Computed values

Compound & Space group & Case & Theory & Remark & Result \\
\hline
the transition state for diffusion of N into the Al/Ni-terminated NiAl(110) surface & - & the most weakly bound atom of an adsorbed layer of 10.0 N atoms/nm² (7 per cell), with the others left on the surface, between its most stable site up to 2.15 Å deep and that 2.15 to 4.3 Å deep & rev-vdW-DF2 & the layer reconstructs the surface, and other reconstructions may be lower & ν$_⊥$(N) (lower of two modes perpendicular to the path, fixed host) 548 cm⁻¹; larger of the two nitrogen normal-mode frequencies transverse to the reaction path with the host immobilized 677 cm⁻¹ \\
gaseous CHFBrI & - & name: bromofluoroiodomethane & G0W0@ωB97X-D3(BJ)//ωB97X-D3(BJ) & - & BE of occupied level 7 (levels counted from the highest, degeneracies grouped) 17.1 eV; BE of occupied level 8 (levels counted from the highest, degeneracies grouped) 18.6 eV \\
RhSi & Pnma & $\mathrm{K_{Si}}$ & RPBE on r2SCAN geometries & not checked against measurements & solution energy of K relative to bulk K and bulk Si 5.68 eV \\
MgO & Fm-3m & S on O's site, charge +1, spin 1/2, about D2h symmetry, nucleus: O with 6 Mg at 2.11 to 2.18 Å, 2.92 Å from the atom with the most spin, mean of 2 alike & DD-PBE0 on HSE06 geometries & - & isotropic hyperfine parameter a for ¹⁷O -23.5 MHz; anisotropic ¹⁷O hyperfine coupling constant b (A∥ = a + 2b) -22.7 MHz; ¹⁷O quadrupole coupling constant -2.39 MHz; Voronoi atomic spin population ρ 0.135 electrons \\
initially clean Rh(100) after adsorption of 7.0 N atoms per nm² & - & reaction 1/2 N2(g) → N(surface), 1.15 nm² cell & rev-vdW-DF2//r2SCAN+rVV10 & r2SCAN+rVV10 missed its lab check; r2SCAN+rVV10's magnetism here may be an artefact & average reaction energy from zero to this coverage -0.54 eV; average ΔE of reaction over the coverage range from 3.5 per nm² to the present coverage -0.50 eV \\
decomposition of surface-bound HCHO to surface-bound CH$_2$ and O on Mo(110) with 4.5 coadsorbed N(CH$_3$)$_2$ per nm² & - & 1.12 nm² cell & RPBE//rev-vdW-DF2 & not checked against measurements; the layer rearranges into a higher form than its reference, and a lower one may exist & ΔE of reaction with adsorbates at infinite separation -1.45 eV \\
cubic Y$_2$O$_3$ & - & $\mathrm{Sc_{Y}}$, charge +1, spin 1/2, on the Y site with 6 O at a mean 2.28 Å, about C1 symmetry, nucleus: O with 1 Sc at 2.18 Å and 3 Y at 2.27 to 2.38 Å, 2.85 Å from the atom with the most spin & r2SCAN on HSE06 geometries & in a test radical the isotropic part was over 25% off the all-electron value & isotropic hyperfine parameter a for ¹⁷O -11.9 MHz; anisotropic ¹⁷O hyperfine coupling constant b (A∥ = a + 2b) -13.6 MHz \\
adsorbate-free RuAl(110) & - & ordered monolayer of the alkyne C20H38 (R-C≡CH → RCC* + ½ H2, R = octadecyl) & BEEF-vdW on rev-vdW-DF2 geometries & not checked against measurements; r2SCAN+rVV10's magnetism here may be an artefact; a small difference, which magnifies errors & incremental reaction energy per added molecule (3.19 → 3.99 nm⁻², negative if exothermic) -3.8 eV; incremental reaction energy per added molecule (3.99 → 5.32 nm⁻², negative if exothermic) -2.1 eV \\